DFT results

crystal; system; method; remark; result
(101)-oriented SiO2 in the alpha-cristobalite phase with 4.9 surface F atoms per nm²; "etch step (*O)2SiF2 + CH3F(g) → (*O)SiF3 + *OCH3 (CH3F breaking the Si-O back bond; once the site has reacted with 1 HF), 1.63 nm² supercell"; HSE06-D3(BJ)//r²SCAN+rVV10; -; "calculated gap of the thin slab with its surface states (before the step) 8.18 eV; highest occupied level of the slab (before the step, relative to vacuum) -10.2 eV; lowest unoccupied level of the slab (before the step, relative to vacuum) -2.02 eV; calculated gap of the thin slab with its surface states (at the transition state) 4.32 eV; calculated gap of the thin slab with its surface states (with the products adsorbed) 7.78 eV"
F-terminated Si(100)-(2×1) (one F per dimer atom); etch step (*Si)2(*SiF)Si• + HCl(g) → (*Si)2(*SiF)SiCl + H(g) (the dangling bond taking Cl from HCl), 1.18 nm² supercell; HSE06-D3(BJ)//r²SCAN+rVV10; its k-points omit Γ, so the gap may be too wide; "calculated gap of the thin slab with its surface states (before the step) 1.44 eV; highest occupied level of the slab (before the step, relative to vacuum) -6.73 eV; lowest unoccupied level of the slab (before the step, relative to vacuum) -5.29 eV; calculated gap of the thin slab with its surface states (at the transition state) 1.65 eV; calculated gap of the thin slab with its surface states (after the step, with any gaseous product gone) 1.89 eV; highest occupied level of the slab (after the step, with any gaseous product gone, relative to vacuum) -7.04 eV"